Calculated properties

DFT (r2SCAN) gives RbSr2IO6 (space group P21/c) a computed direct gap Eg^dir of 3.53 eV and a computed band gap with SOC of 3.46 eV.